Simulation summary

tetragonal SrLaGaO$_4$ in I4mm, No. 107, uniaxial strain ε = +1% along [110] by LDA → computed band gap 3.25 eV
orthorhombic Ta$_2$O$_5$ in Pmmn, No. 59 by LAK (remark: doubtful: it includes the strain energy of another functional's geometry) → structural energy difference relative to the Cm form -69.28 meV per atom
orthorhombic HfSn$_2$SiO$_8$ in Cmmm, No. 65 by PBEsol → V/N 11.1 Å3/atom
WHfSTe$_3$, nanosheet, in the unit cell of WMoSTe$_3$ by r2SCAN → DOS within ~0.2 eV of E$_F$ 0.445 states/eV per atom